First-principles data

beta-Si3N4 [P6_3/m], calcium-on-silicon substitution, charge -2 by DFT (r2SCAN) -> Ca-N bond length (2 nearest N atoms) 2.12 Å, k_stretch(Ca–N) for the 2 nearest N atoms 12.1 eV/Å², distance from Ca to each of its 3rd to 4th closest N neighbors 2.14 Å, Ca–N bond-stretching force constant k (3rd–4th closest N atoms) 10.9 eV/Å²